DFT results

According to r²SCAN, monoclinic (P21/c) ZrO2 with La on 3.12% of the cation sites, Sc on 3.12% of the cation sites and compensating vacancies on 1.56% of the O sites (stress-free, one quasi-random Zr30LaScO63 cell) (remark: not checked against measurements) has an energy relative to the polar Pca21 phase of -37.0 meV per formula unit. According to HSE06 ΔSCF on r2SCAN+rVV10 geometries, a C atom (in C5H7O2; bonded to 3 H and C; one of 2 alike) of reacted acetylacetone (enol) (split into C5H7O2 (on Sn) and H (on O)) on bare (110) surface of rutile SnO2 (coverage 0.78 × 10¹⁴ cm⁻²) (remark: not checked against measurements; other products may be lower) has a core-level C 1s binding-energy shift (relative to C bonded to 3 H and C in gaseous Hacac, a mean over 2 such atoms) of -0.12 eV. According to GGA-PBEsol, Mo(Pt) Σ3 (111)/[1-10] symmetric tilt grain boundary, bcc Mo host with Pt at the boundary (A = 0.69 nm² per solute) (remark: only its sign in r2SCAN was checked against measurements) has a Rice-Wang change in the work of separation per solute atom (negative if embrittling) (solute left where the cleavage finds it) of 0.07 eV. At the ωB97M-V/C-PCM//B3LYP-D4 level, neutral Si–O bond hydrolysis in SiF3–OSiH3 (SiO2 cluster model) in water (pure water, 6 explicit water molecules added, via the associative pathway) (remark: this method missed its lab check; the change with temperature is unreliable; rough, as its top isn't a saddle) shows a log10 of the Eyring rate per bond in s⁻¹ (80 °C, in pure water) of 6.5 and a log10 of the Eyring rate per bond in s⁻¹ (160 °C, in pure water) of 6.1. At the r2SCAN+rVV10 level, the etch step *Ga + *NH2 + HF(g) + HF(g) → *Ga-F + HF(g) + NH3(g) (HF turning NH2 into NH3, with a second HF as the proton's relay) on GaN(0001) with every outermost Ga singly capped (NH2:NH3 = 3:1) (in-plane supercell area: 1.05 nm2) (remark: not checked against measurements; a barrierless path may exist; a higher saddle may lie on the way; the polar slab has an unscreened field; the saddle covers only a later part of the step) shows an activation barrier (from the start of the path) of 1.35 eV and a transition-state energy (relative to the separated reactants) of -0.47 eV. At the HISS level, the point defect Ta_{i} in alpha-Al2O3 (total spin moment of 1 μB in the +4 charge state and 0 μB in the +3 charge state) (remark: the same atoms are lower as another defect; a lower electronic state was found; an unsure charge correction; such values missed their lab check) shows a vertical emission energy if radiative (electron capture at charge +4) of 2.48 eV, a vertical photoionization energy (electron release from charge +3) of 6.62 eV, a vertical emission energy if radiative (hole capture at charge +3) of 2.82 eV and a vertical photoionization energy (hole release from charge +4) of 6.97 eV. According to r2SCAN + Boltzmann transport, MoB in I41/amd (remark: this method missed its lab check) has a phonon-limited resistivity at 673 K (along a) of 32.1 μΩ cm, a phonon-limited resistivity at 673 K (along c) of 44.1 μΩ cm and a phonon-limited resistivity at 673 K (averaged over directions) of 35.3 μΩ cm. According to r2SCAN ΔSCF on HSE06 geometries, an O atom (bonded to 2 Si at 1.60 to 1.62 Å with an angle of 153°; 3.3 Å from the defect's centre; 3.0 Å into the amorphous SiO2 from the interface at the Ga face (0001) of GaN) at a Ga dangling bond (backed by three N) with added F (charge 0; at the interface at the Ga face (0001) of GaN) in a stack of GaN capped with SiO2 on its polar surfaces (remark: atoms' shifts narrowly missed their lab check; one small model of the interface) has a core-level O 1s binding-energy shift (relative to the mean line inside the amorphous SiO2 without the defect) of -0.40 eV.